Computed values

formula & system & functional & remark & RMS field spread σ$_{B}$ of the whole In, Ga and H EPR hyperfine pattern about its center of gravity [mT] & standard deviation of the full EPR spectrum due to In, Ga and H hyperfine splittings excluding the largest-contributing nucleus [mT] & effective fraction of the ~170-atom cell over which the spin is delocalised (participation ratio) \\
\hline
amorphous InGaZnO4 of low density (4.75 g/cm³) & O vacancy holding two H (charge +1; as two H on metals; the missing O was bonded to 1 In and 3 Zn; nearest metals Zn at 1.8 Å, In at 2.0 Å, Zn at 2.1 Å, Zn at 3.0 Å and Zn at 3.1 Å) & LAK on r2SCAN geometries & not checked against measurements; a learned potential made the glass; the structure isn't a minimum in HSE06; this form is never the stable one in HSE06 & 26.9 & 19.4 & 0.026 \\